DFT results

MACE-MPA-0 (machine-learned potential) run on rhombohedral Sc4PtNi3 intermetallic (space group R-3m) (remark: without LO-TO splitting) finished: top zone-centre optical mode = 221 1/cm
PET-OMAD-S (machine-learned potential) run on tetragonal GeTe4Y5 (space group I4/m) (remark: without LO-TO splitting) finished: top zone-centre optical mode = 210 1/cm
SevenNet-l3i5 (machine-learned potential) run on tetragonal AgCu2Zn3 intermetallic (space group P4/mmm) (remark: doubtful: it relaxed to a cell whose proportions differ from the given one's by over 8%; without LO-TO splitting) finished: top zone-centre optical mode = 200 1/cm
PBEsol run on Hf4NiGe (space group I422) (remark: without LO-TO splitting) finished: top zone-centre optical mode = 238 1/cm
SevenNet-0 (machine-learned potential) run on rhombohedral As3Ga4InN2 (space group R3m) (remark: without LO-TO splitting) finished: top zone-centre optical mode = 530 1/cm
PET-OMat-S (machine-learned potential) run on Tl2Se5 (space group C2/m) (remark: without LO-TO splitting) finished: top zone-centre optical mode = 242 1/cm
MACE-MPA-0 (machine-learned potential) run on BaAg2BiAs (space group P4/nmm) (remark: without LO-TO splitting) finished: top zone-centre optical mode = 185 1/cm
MACE-MPA-0 (machine-learned potential) run on orthorhombic Cl3FRb2V (space group Immm) (remark: not the ground state; without LO-TO splitting) finished: top zone-centre optical mode = 326 1/cm
MACE-MPA-0 (machine-learned potential) run on rhombohedral AsBa2Pt6Si (space group R-3m) (remark: without LO-TO splitting) finished: top zone-centre optical mode = 397 1/cm
PBEsol run on orthorhombic LaCuIn2 intermetallic (space group Cmcm) (remark: without LO-TO splitting) finished: top zone-centre optical mode = 169 1/cm
PBEsol run on Ag2Te3S (space group Cc) (remark: without LO-TO splitting) finished: top zone-centre optical mode = 197 1/cm
SevenNet-0 (machine-learned potential) run on cubic Fe2NiGa intermetallic (space group F-43m) (remark: without LO-TO splitting) finished: top zone-centre optical mode = 208 1/cm
PBEsol run on tetragonal Mg3La4Sc intermetallic (space group P4/mmm) (remark: without LO-TO splitting) finished: top zone-centre optical mode = 205 1/cm
PBEsol run on hexagonal C2Cr4PZn (space group P-6m2) (remark: without LO-TO splitting) finished: top zone-centre optical mode = 699 1/cm
PBEsol run on trigonal cesium lithium chromium bromide Cs2LiCrBr6 (space group P-3m1) (remark: without LO-TO splitting) finished: top zone-centre optical mode = 336 1/cm
EAM (force field) run on Pt4NiCu4 (space group I4/mmm) (remark: without LO-TO splitting) finished: top zone-centre optical mode = 238 1/cm
rVV10 run on orthorhombic tungsten rhenium sulfide WReS4 (space group Pmmn) (remark: without LO-TO splitting) finished: top zone-centre optical mode = 376 1/cm
SevenNet-0 (machine-learned potential) run on trigonal strontium iridium gallium oxide SrIrGaO6 (space group P312) (remark: without LO-TO splitting) finished: top zone-centre optical mode = 663 1/cm
PBEsol run on tetragonal Ti5In2Sn intermetallic (space group I4/mmm) (remark: without LO-TO splitting) finished: top zone-centre optical mode = 248 1/cm
MACE-MPA-0 (machine-learned potential) run on Ba2Au6AgZn (space group C2/m) (remark: doubtful; without LO-TO splitting) finished: top zone-centre optical mode = 234 1/cm
PET-OMAD-S (machine-learned potential) run on AuAsTe (space group Cm) (remark: without LO-TO splitting) finished: top zone-centre optical mode = 178 1/cm
PBEsol run on AuSn2Bi (space group R-3m) (remark: without LO-TO splitting) finished: top zone-centre optical mode = 118 1/cm
PBEsol run on tetragonal calcium lead telluride Ca4PbTe5 (space group I4/mmm) (remark: without LO-TO splitting) finished: top zone-centre optical mode = 186 1/cm
PBEsol run on monoclinic Sc3Se2Te2 (space group C2/m) (remark: without LO-TO splitting) finished: top zone-centre optical mode = 260 1/cm
PET-OMAD-S (machine-learned potential) run on tetragonal LaIrSn3 intermetallic (space group I4mm) (remark: without LO-TO splitting) finished: top zone-centre optical mode = 223 1/cm
PBEsol run on trigonal AsGaIn2P2 (space group P-3m1) (remark: without LO-TO splitting) finished: top zone-centre optical mode = 240 1/cm
EAM (force field) run on tetragonal Pt2PdNi6 intermetallic (space group P42/mnm) (remark: without LO-TO splitting) finished: top zone-centre optical mode = 276 1/cm
PBEsol run on NbRu6Al5 (space group Immm) (remark: without LO-TO splitting) finished: top zone-centre optical mode = 357 1/cm
MACE-MPA-0+D3(BJ) (machine-learned potential) run on NaTaOCl4 (space group C2/m) (remark: without LO-TO splitting) finished: top zone-centre optical mode = 470 1/cm
PET-OMat-S (machine-learned potential) run on tetragonal Ti5TaIn4 intermetallic (space group P4/mmm) (remark: without LO-TO splitting) finished: top zone-centre optical mode = 226 1/cm
PBEsol run on trigonal PdNiSn2 intermetallic (space group P-3m1) (remark: without LO-TO splitting) finished: top zone-centre optical mode = 246 1/cm
PBEsol run on monoclinic Sr4Cu2Al3 intermetallic (space group C2/m) (remark: without LO-TO splitting) finished: top zone-centre optical mode = 302 1/cm